First-principles data

When vanadium at the Re position in rhenium(VI) oxide (ReO3) in P6322 (under +1.5% of biaxial strain in the (0001) plane, 1 in 6) is calculated with DFT (PBE), the average DOS within approximately ±0.4 eV of the Fermi level is 0.266 states/eV per atom. We ran AM05 on CsCl-type ScAl and found that its average DOS within approximately ±0.4 eV of the Fermi level is 0.486 states/eV per atom. We ran DFT (PBE) on O at the N position in TaNbCN in R3m (14.3% O) and found that its average DOS within approximately ±0.4 eV of the Fermi level is 0.310 states/eV per atom. When TaSnSe4 in P-3m1 is calculated with r2SCAN+rVV10, the average DOS within approximately ±0.4 eV of the Fermi level is 0.288 states/eV per atom. When Mo2CuAl5 in P4/mmm is calculated with DFT (PBEsol), the average DOS within approximately ±0.4 eV of the Fermi level is 0.181 states/eV per atom. We ran r2SCAN meta-GGA on a neutral N vacancy (site 1 of 2) in Ti2HfCN2 in Imm2 (30-atom cell) and found that its average DOS within approximately ±0.4 eV of the Fermi level is 0.333 states/eV per atom. When Hf at the Ti position in ordered Zr0.5Ti0.5Si2 in Amm2 (1 in 5) is calculated with DFT (PBE), the average DOS within approximately ±0.4 eV of the Fermi level is 0.275 states/eV per atom. We ran DFT (PBE) on NbMoN2 in P3m1 and found that its average DOS within approximately ±0.4 eV of the Fermi level is 0.336 states/eV per atom. We ran r2SCAN meta-GGA on titanium monoarsenide (TiAs) in P63/mmc and found that its average DOS within approximately ±0.4 eV of the Fermi level is 0.493 states/eV per atom. When As at the Si position (site 1 of 2) in PtPdSi2 in P21/m (under -3% of biaxial strain in the (010) plane (on the ordered crystal's own axes), 1 in 16) is calculated with r2SCAN+D3(BJ)-ATM, the average DOS within approximately ±0.4 eV of the Fermi level is 0.231 states/eV per atom. We ran LAK on Rh in Cmcm and found that its average DOS within approximately ±0.4 eV of the Fermi level is 1.688 states/eV per atom. We ran DFT-LDA on C substituting for B (7-fold site) in FeB4 in Pnnm (12.5% C) and found that its average DOS within approximately ±0.4 eV of the Fermi level is 0.483 states/eV per atom. We ran r2SCAN meta-GGA on S at the N position in Zr3CN in R3c (1 in 6) and found that its average DOS within approximately ±0.4 eV of the Fermi level is 0.560 states/eV per atom. We ran MS2 on Ta substituting for Ti in ZrTiSi2 in Pmn21 (25% Ta) and found that its average DOS within approximately ±0.4 eV of the Fermi level is 0.370 states/eV per atom. When Ba at the Rb position in ordered Cs0.5Rb0.5SbO3 in Fm-3m (1 in 4) is calculated with DFT-LDA, the average DOS within approximately ±0.4 eV of the Fermi level is 0.097 states/eV per atom. When Sn at the Al position (site 1 of 7) in Ti3W2Al11 in P4mm (9.09% Sn) is calculated with WC, the average DOS within approximately ±0.4 eV of the Fermi level is 0.471 states/eV per atom.